Simulation summary

Formula, Symmetry, Functional, Hill shear modulus [GPa], Young's modulus (Voigt–Reuss–Hill average) [GPa], Elastic tensor component C11 [GPa], Elastic tensor component C12 [GPa], Elastic tensor component C13 [GPa], Elastic tensor component C33 [GPa]
Sr2MgBN3, P4/mmm, PET-OMAD-S (machine-learned potential), 31.33, 83.08, 159.9, 29.66, 60.83, 99.61